At the PBEsol+SOC level, the (101) surface of Gd2O2Te (I4/mmm) (3.7 Å film) shows an electron affinity of 2.54 eV. At the r2SCAN+D3(BJ) level, a sheet of Bi2S2Te (R3m) (2 layers) (remark: doubtful) shows an ionization energy of 6.50 eV. According to LDA, the neutral Al vacancy (V_Al) in Ti₆Al₂O (Fm3̄m) (36-atom cell, from the pure elements) (remark: doubtful: it includes the strain energy of another functional's geometry) has a formation energy of 4.32 eV. According to r2SCAN, the (001) Fe₄PdNi₇ surface (P1̄) (6.1 Å film) has a density of states within about 0.2 eV of the Fermi level of 0.801 states/eV per atom, a spin polarisation near the Fermi level of -62.53 % and a largest spin moment on one atom of 3.289 μB. At the r2SCAN level, the (100) TiNb₄Ge₃ surface (I4/mcm) (10.1 Å film) shows a theoretical band gap of 0.00 eV. According to PBEsol, the neutral Zr vacancy (V_Zr) in ordered Zr₀.₅Ti₀.₅Sb (P2₁) (32-atom cell, from the pure elements) has a formation energy of 2.68 eV. At the WC level, the (001) La₅YIn₆ surface (Immm) (8.2 Å film) shows a work function of 2.62 eV. According to r2SCAN, ordered Sn₀.₈Ge₀.₂Te (R3̄m) (remark: doubtful: it includes the strain energy of another functional's geometry) has a formation energy of -0.20 eV per atom. At the r2SCAN level, the (0001) surface plane of neptunium trichloride (NpCl₃) (P6₃/m) (6.3 Å film) shows an electron affinity of 3.31 eV. At the SOGGA level, the neutral Se vacancy (V_Se) (site 4 of 4) in HfPt₃Se₈ (P3̄m1) (36-atom cell) shows a density of states within about 0.4 eV of the Fermi level of 0.253 states/eV per atom. At the HSE06 level, a 2D sheet of silicon arsenide (SiAs) shows an electron affinity of 3.44 eV. According to PBEsol+D3, the neutral Se vacancy (V_Se) (site 2 of 3) in arsenic triselenide (As₂Se₃) (C2/m) (30-atom cell) (remark: doubtful: the cell's symmetry or starting geometry may have kept it from a lower structure) has a theoretical widest gap near the Fermi level of 0.306 eV and a theoretical gap between filled and empty levels of 0.306 eV. Experiment gives undoped As2Se3 (amorphous) an optical gap of 1.8 eV (300 K, optical absorption). At the r2SCAN level, Pt substituting for Ni in BaIrNiSi2 (I-4m2) (1 in 5) shows a lattice constant a of 4.002 Å, a lattice constant c of 12.73 Å, a mean distance from the doped site to its 4 nearest neighbours of 2.424 Å and a change in volume per atom of 1.044 %. According to WC, the (101̄0) ReB2-type ruthenium diboride surface (10.0 Å film) has a work function of 4.95 eV. According to PBEsol, IrCoRhAl4 (Amm2) has a density of states within about 0.4 eV of the Fermi level of 0.421 states/eV per atom. According to HSEsol, Ta₂NbWC₄ (P4mm) has a density of states within about 0.2 eV of the Fermi level of 0.293 states/eV per atom.